First-principles data

[r²SCAN] Ba3Pd7In2 (C2/m): min. internuclear distance = 2.707 Å
[HSE] rhombohedral B2PSb(11-20) (R3m), 5.2 Å slab (remark: doubtful: it includes the strain energy of another functional's geometry): surface energy σ = 1.3 J/m²
[LDA+SOC] cubic manganese iron germanide Mn2FeGe(110) (F-43m), 4.0 Å slab: total magnetic moment per atom = 2.0 μ_B/atom
[r²SCAN] tetragonal tantalum selenide Ta2Se (P4/nmm), zirconium-on-tantalum substitution (Zr_Ta) (14-fold site), on 1 of 16 sublattice sites: density of states within about 0.4 eV of the Fermi energy = 0.522 states/eV per atom
[r²SCAN] ZrFe2Zn20 (Fd-3m): incompressibility = 115 GPa
[HISS] tetragonal copper cadmium tin telluride Cu2CdSnTe4 (I-42m): theoretical energy separation between the highest filled and lowest empty states = 0.974 eV
[r²SCAN] monoclinic Zr5NbB3C2 (C2/m): formation energy from the elements = -0.7 eV atom⁻¹
[HSE] rhombohedral ScRh4Ga3 intermetallic (R-3m): density of states within about 0.4 eV of the Fermi energy = 0.219 states/eV per atom
[BEEF-vdW] L12 PtNi3, rhodium-on-nickel substitution (Rh_Ni), on 1 of 24 sublattice sites (remark: doubtful: it includes the strain energy of another functional's geometry): energy of substitution = 0.2 eV
[r²SCAN] tetragonal Y3CuZnAg intermetallic (I4/mmm) (remark: doubtful: the k-mesh, or the interpolation on it, may be too coarse): unit-cell parameter a = 5.019 Å, cell parameter along the c axis = 21.38 Å
[r²SCAN] trigonal La6Mn2InGaS14 (P3) (remark: not the ground state; doubtful): electron effective mass m* = 1.76 m_e
[MACE-MPA-0 (machine-learned potential)] hexagonal BeZn2STe2 (P63mc): formation energy from the elements = -0.5 eV atom⁻¹
[BEEF-vdW] tetragonal Ti2Ta2Co intermetallic (I4/mmm), neutral cobalt antisite on the tantalum site (Co_Ta), 25-atom simulation cell: spin polarization near the Fermi level = 0.10 %, maximum local spin moment = 0.624 Bohr magnetons
[HISS] trigonal Ru4Rh intermetallic (P-3m1), (10-11) surface, 9.3 Å slab: theoretical Eg = 0.0 eV
[r2SCAN+rVV10] LaScNiP2 (P63mc), (10-10) surface, 13.8 Å film: density of states within about 0.2 eV of the Fermi energy = 0.390 states/eV per atom
[MACE-MPA-0 (machine-learned potential)] orthorhombic ordered Sb2Se0.5Te2.5 (Imm2) (remark: without LO-TO splitting): highest Γ-point phonon frequency = 130 cm^-1
[HSE] tetragonal MgHfZn intermetallic (P4/nmm): density of states within about 0.2 eV of the Fermi energy = 0.415 states/eV per atom
[DFT-LDA] CaBi2O4 (R-3m), sheet, 2 layers: ionisation energy = 4.7 eV
[r²SCAN] monoclinic ScPt4In3 intermetallic (C2/m): volume per atom = 18 A^3/atom
[DFT-LDA] orthorhombic La2Ir2Ni intermetallic (Immm), (100) surface, 8.5 Å slab: density of states within about 0.2 eV of the Fermi energy = 0.965 states/eV per atom
[GGA-PBEsol] monoclinic MgZn5S3Se3 (Cm), aluminum-on-zinc substitution (Al_Zn) (site 4 of 5), on 1 of 15 sublattice sites (remark: doubtful): energy of substitution = 1.0 eV
[GGA-PBEsol] trigonal iridium bismuth oxide Ir2BiO6 (P-31m) (remark: not the ground state): C13 = 109.3 GPa, C33 = 127.7 GPa, C44 = 74.24 GPa, maximum local spin moment = 0.467 Bohr magnetons, Poisson's ratio (Voigt–Reuss–Hill average) = 0.323, polycrystalline P-wave velocity = 4.613 km/s
[HSE06+D3(BJ)] monoclinic iron tantalum telluride FeTaTe3 (P21/m), freestanding sheet, 2-layer-thick film (remark: doubtful): WF = 4.8 eV
[r²SCAN] Ti2MnIn (P4/mmm): unit-cell parameter a = 3.079 Å, cell parameter along the c axis = 6.713 Å, crystallographic density Dx = 6.929 g cm⁻³, mean NN distance = 2.668 Å, min. internuclear distance = 2.576 Å